DFT results

La2LuAlO6 (space group C2/m) by LDA => formation energy per atom -3.78 eV atom⁻¹
CsRb3I2Br2 (space group I4/mmm) by SevenNet-0 (machine-learned potential) => formation energy per atom -1.74 eV atom⁻¹
ThPd2Ge2 (space group I4/mmm) by PBEsol => formation energy per atom -0.86 eV atom⁻¹
GeSi7C8 (space group Pm) by r2SCAN => formation energy per atom -0.27 eV atom⁻¹
cubic LaBa2AsO6 (space group Fm-3m) by LDA (remark: doubtful: it includes the strain energy of another functional's geometry) => formation energy per atom -2.86 eV atom⁻¹
monoclinic Pb4S3Se (space group C2/m) by r2SCAN => formation energy per atom -0.67 eV atom⁻¹
trigonal Ga3In2YSc3N9 (space group P31m) by LDA (remark: doubtful: it includes the strain energy of another functional's geometry) => formation energy per atom -1.12 eV atom⁻¹
rhombohedral Sn2SSe (space group R-3m) by LAK (remark: doubtful: it includes the strain energy of another functional's geometry) => formation energy per atom -0.32 eV atom⁻¹
monoclinic NbTa7C8 (space group C2/m) by PET-OMat-S (machine-learned potential) => formation energy per atom -0.63 eV atom⁻¹
orthorhombic NbZr2TiSi4 (space group Pmm2) by vdW-DF-cx (remark: doubtful: it includes the strain energy of another functional's geometry) => formation energy per atom -0.53 eV atom⁻¹
monoclinic InAlPBi (space group Pm) by LDA => formation energy per atom -0.07 eV atom⁻¹
K2Bi4S7 (space group C2/c) by PET-OMAD-S (machine-learned potential) => formation energy per atom -0.60 eV atom⁻¹
cubic TiZrBa2O6 (space group Fm-3m) by PBE (remark: doubtful: it includes the strain energy of another functional's geometry) => formation energy per atom -3.18 eV atom⁻¹
monoclinic Bi4O3Se3 (space group C2) by PBE+D3(BJ) => formation energy per atom -0.68 eV atom⁻¹
cubic Laves phase Ir2Ca by TPSS (remark: doubtful: it includes the strain energy of another functional's geometry) => formation energy per atom -0.37 eV atom⁻¹
rhombohedral WTaCSi (space group R3m) by PET-OMAD-S (machine-learned potential) (remark: doubtful: it relaxed to a cell whose proportions differ from the given one's by over 8%) => formation energy per atom -0.22 eV atom⁻¹
trigonal Pt2SSe3 (space group P3m1) by r2SCAN (remark: doubtful: it includes the strain energy of another functional's geometry) => formation energy per atom -0.41 eV atom⁻¹
monoclinic Pt3TeSSe4 (space group Cm) by PET-OMat-S (machine-learned potential) (remark: doubtful: it relaxed to a cell whose proportions differ from the given one's by over 8%) => formation energy per atom -0.38 eV atom⁻¹
Cd5S3Se2 (space group I-4m2) by PBEsol => formation energy per atom -0.59 eV atom⁻¹
tetragonal Ni6SiTe2 (space group I4mm) by PBE (remark: doubtful: it includes the strain energy of another functional's geometry) => formation energy per atom -0.21 eV atom⁻¹
trigonal SnZrSe4 (space group P-3m1) by PBE+D3(BJ) => formation energy per atom -0.85 eV atom⁻¹
orthorhombic TiNb3O8 (space group C222) by PBEsol => formation energy per atom -2.74 eV atom⁻¹
orthorhombic GaInSeTe (space group Fmmm) by SevenNet-0 (machine-learned potential) => formation energy per atom -0.41 eV atom⁻¹
hexagonal Ni2SSe (space group P-6m2) by r2SCAN+rVV10 => formation energy per atom -0.34 eV atom⁻¹